* WAlN2 in P63/mmc: PBE heat of formation -0.50 eV atom⁻¹